First-principles data

crystal  space group  case  theory  remark  result
SrAgHf7O16 (strontium silver hafnium oxide)  P1, No. 1  -  r²SCAN  the magnetic order is undecided  net spin moment 0.0 Bohr magnetons per atom
platinum digermanide (PtGe2)  Pnnm, No. 58  -  r²SCAN  -  absolute ratio of negative- to positive-Grüneisen mode contributions to thermal expansion at 300 K, calculated with r²SCAN 0.00 %; minimum eigenvalue of the thermal expansion tensor at T = 300 K calculated with r2SCAN -3.2 ppm/°C; maximum directional CTE α_max (r2SCAN, 300 K) 48.6 ppm/°C
MnIn3Al8Sb12 (manganese indium aluminum antimonide)  P1, No. 1  -  r2SCAN+rVV10  -  volume per atom 30 Å3/atom
MgCd3Te4  Amm2  (100) surface  r2SCAN+rVV10  -  γ_surf 0.4 J/m²